the reaction Zn(Me-amd)* → Zn* + Me-amd* on Ru(0001) (Me-amd: N,N'-dimethylacetamidinate) was studied in rev-vdW-DF2 (remark: this method puts whole depositions too far uphill), where its reaction energy (each species adsorbed separately) equals -0.42 eV.
Within optB88-vdW//rev-vdW-DF2, the bond-breaking step MoO₂F* → MoO₂* + F* on oxygen-precovered molybdenum (110), 10.7 O nm⁻² (A = 1.12 nm²) (remark: this method puts whole depositions too far uphill; the layer rearranges into a higher form than its reference, and a lower one may exist; the layer has a lower arrangement that the search missed) is found to have a reaction energy (each species adsorbed separately) of 1.09 eV.